Computed values

Compound  Space group  Functional  Heat of formation [eV/atom]
Nb1 Pt2 Ru4 Ta1  #139  DFT-HSE06  -0.6